Simulation summary

crystal  space group  method  magnetization M [μB/atom]
La3NTe3  C2/m  r2SCAN+rVV10  0.00
Na2PtCuAl4Ge2  P4/nmm  r2SCAN  0.00